Simulation summary

ZrHfSc2O [#123] by r²SCAN -> mean atomic volume 18 Å³ per atom